Computed values

orthorhombic CaAg (111)/cubic CaO (100) interface by r²SCAN+rVV10 -> shortest nearest-neighbour distance across the interface 2.36 Å, interface dipole barrier 1.79 eV
fcc Pb (100)/cubic RbCaF3 (100) interface by r²SCAN+rVV10 -> shortest nearest-neighbour distance across the interface 2.90 Å, interface dipole barrier 0.762 eV
P-6m2 WC(10-10) on P63/mmc InSe(0001) by r²SCAN+rVV10 -> shortest nearest-neighbour distance across the interface 3.24 Å, interface dipole barrier 0.172 eV
Fm-3m Pt(100) on Cmc21 SrBi2Ta2O9(100) by r²SCAN+rVV10 -> shortest nearest-neighbour distance across the interface 2.01 Å, interface dipole barrier -0.578 eV
bcc Na (100)/cubic LaN (100) interface by r²SCAN+rVV10 -> shortest nearest-neighbour distance across the interface 2.60 Å, interface dipole barrier 0.360 eV
monoclinic MgMoO4 (110)/cubic Si (111) interface by r²SCAN+rVV10 -> shortest nearest-neighbour distance across the interface 1.71 Å
hexagonal PtSn (10-11)/cubic CsH (100) interface by r²SCAN+rVV10 -> shortest nearest-neighbour distance across the interface 1.62 Å, interface dipole barrier 3.71 eV
cubic SrTl (100)/tetragonal ZrO2 (100) interface, fit 2 by r²SCAN+rVV10 -> shortest nearest-neighbour distance across the interface 2.36 Å, interface dipole barrier 0.596 eV